DFT results

CaCdTaN3 (No. 9); r2SCANh; computed minimum direct band gap 3.55 eV; mass density 6.53 g/cm^3; energy relative to the most stable decomposition products 78 meV per atom